First-principles data

Task: estimate the DFT-r2SCAN result for a neutral In vacancy defect (site 1 of 3) in In₃Ga₅P₇As (Pmm2) (supercell size: 32 atoms).
Answer: average outward displacement of the defect's nearest neighbors -0.167 Å and maximum host-atom displacement 0.180 Å

Task: estimate the DFT-r2SCAN result for a neutral Rb vacancy (site 2 of 2) in Rb2Sn2O3 (R-3m) (28-atom cell).
Answer: average outward displacement of the defect's nearest neighbors 0.152 Å and maximum host-atom displacement 0.156 Å

Q: What does DFT-r2SCAN give for a neutral Ni vacancy defect (site 3 of 3) in CoNi₇ (P6̄m2) (supercell size: 24 atoms)?
A: The average outward displacement of the defect's nearest neighbors is -0.030 Å and the maximum host-atom displacement is 0.046 Å.

Q: What does DFT-r2SCAN give for a neutral Mg antisite on the Rh site (14-fold site) in MgZr₃Rh₄ (R3̄m) (supercell size: 32 atoms)?
A: The average outward displacement of the defect's nearest neighbors is 0.015 Å and the maximum host-atom displacement is 0.089 Å.

Task: estimate the DFT-r2SCAN result for a neutral O vacancy defect (next to 1 W) in Sr₂WAgO₆ (C2/m) (supercell size: 30 atoms).
Answer: average outward displacement of the defect's nearest neighbors 0.146 Å and maximum host-atom displacement 0.559 Å

Task: estimate the DFT-r2SCAN result for a neutral Hf vacancy defect (site 4 of 4) in Hf₃TiC₂N₂ (C2/m) (supercell size: 48 atoms).
Answer: average outward displacement of the defect's nearest neighbors 0.084 Å and maximum host-atom displacement 0.090 Å

Task: estimate the DFT-r2SCAN result for a neutral Pd antisite on the Cu site (site 2 of 2) in CaPd₆Cu₆ (C2/m) (supercell size: 26 atoms).
Answer: average outward displacement of the defect's nearest neighbors 0.049 Å and maximum host-atom displacement 0.066 Å

Q: What does DFT-r2SCAN give for a neutral Sc antisite on the Nb site in Ba₃ScNb₂O₉ (P3̄m1) (supercell size: 45 atoms)?
A: The average outward displacement of the defect's nearest neighbors is 0.087 Å and the maximum host-atom displacement is 0.090 Å.

Task: estimate the DFT-r2SCAN result for a neutral Al antisite on the La site in La₂CuZn₄Al₃ (P4̄m2) (supercell size: 30 atoms).
Answer: average outward displacement of the defect's nearest neighbors 0.001 Å and maximum host-atom displacement 0.319 Å

Q: What does DFT-r2SCAN give for a neutral Ti antisite on the W site (site 1 of 3) in TiTa₆W₅ (Immm) (supercell size: 24 atoms)?
A: The average outward displacement of the defect's nearest neighbors is 0.031 Å and the maximum host-atom displacement is 0.051 Å.

Task: estimate the DFT-r2SCAN result for a neutral Ti vacancy defect (site 1 of 2) in Ti₆CuAl (P6̄m2) (supercell size: 24 atoms).
Answer: average outward displacement of the defect's nearest neighbors -0.058 Å and maximum host-atom displacement 0.256 Å

Task: estimate the DFT-r2SCAN result for a neutral Sb vacancy defect in Ti₂FeCoSb₂ (I4̄2d) (supercell size: 24 atoms) (remark: doubtful).
Answer: average outward displacement of the defect's nearest neighbors -0.372 Å and maximum host-atom displacement 0.820 Å

Q: What does DFT-r2SCAN give for a neutral Se vacancy defect (4-fold site) in Co₄InSe₈ (F4̄3m) (supercell size: 26 atoms)?
A: The average outward displacement of the defect's nearest neighbors is -0.164 Å and the maximum host-atom displacement is 0.922 Å.

Q: What does DFT-r2SCAN give for a neutral Ga vacancy defect (site 3 of 5) in Ga₅AlAs₂Sb₄ (Pmm2) (supercell size: 24 atoms)?
A: The average outward displacement of the defect's nearest neighbors is -0.386 Å and the maximum host-atom displacement is 0.996 Å.

Q: What does DFT-PBEsol give for a neutral Pd antisite on the Fe site in FePd₃ (I4/mmm) (supercell size: 32 atoms)?
A: The average outward displacement of the defect's nearest neighbors is 0.029 Å and the maximum host-atom displacement is 0.043 Å.

Task: estimate the DFT-HSE06 result for a neutral Se vacancy defect (site 2 of 6) in Cd₄SSe₃ (Pm) (supercell size: 32 atoms).
Answer: average outward displacement of the defect's nearest neighbors -0.262 Å and maximum host-atom displacement 0.743 Å

Q: What does DFT-r2SCAN give for a neutral Cu antisite on the In site in Y₃Cu₂In₃ (P31m) (supercell size: 24 atoms)?
A: The average outward displacement of the defect's nearest neighbors is -0.081 Å and the maximum host-atom displacement is 0.243 Å.

Q: What does DFT-r2SCAN give for a neutral Ti antisite on the Al site in TiNbAl₂ (P4/mmm) (supercell size: 32 atoms)?
A: The average outward displacement of the defect's nearest neighbors is -0.015 Å and the maximum host-atom displacement is 0.039 Å.

Q: What does DFT-HSE06 give for a neutral F vacancy defect (next to 1 Ni and 1 Y) in Y₂NiF₈ (C2/m) (supercell size: 33 atoms)?
A: The average outward displacement of the defect's nearest neighbors is -0.114 Å and the maximum host-atom displacement is 0.237 Å.

Q: What does DFT-r2SCAN give for a neutral Se vacancy defect in In₄Sb₃Se (I4̄2m) (supercell size: 32 atoms)?
A: The average outward displacement of the defect's nearest neighbors is -0.659 Å and the maximum host-atom displacement is 0.681 Å.

Task: estimate the DFT-r2SCAN result for a neutral Hg vacancy defect (site 2 of 3) in Cd₂Hg₃ZnS₆ (P3m1) (supercell size: 48 atoms).
Answer: average outward displacement of the defect's nearest neighbors -0.175 Å and maximum host-atom displacement 0.190 Å

Q: What does DFT-r2SCAN give for a neutral Zn vacancy (next to 4 Ag and 8 Zn) in Ag2Zn5Al (I4/mmm) (32-atom cell)?
A: The average outward displacement of the defect's nearest neighbors is -0.027 Å and the maximum host-atom displacement is 0.064 Å.

Q: What does r2SCAN+rVV10 give for a neutral Pd vacancy defect (site 2 of 2) in Pd₂SeS₃ (Pc) (supercell size: 24 atoms)?
A: The average outward displacement of the defect's nearest neighbors is 0.060 Å and the maximum host-atom displacement is 0.247 Å.

Q: What does DFT-r2SCAN give for a neutral Ni vacancy defect (13-fold site) in Ni₅As₂ (C2/c) (supercell size: 28 atoms)?
A: The average outward displacement of the defect's nearest neighbors is -0.031 Å and the maximum host-atom displacement is 0.170 Å.